Simulation summary

Q: What does RPBE give for N_S-Ta_Mo in 2H-molybdenum disulfide (2H phase, experimental lattice parameters, 0 charge state, Cs symmetry)?
A: The ⟨d(N–Mo)⟩ over 2 Mo neighbors of the defect N is 2.006 angstrom.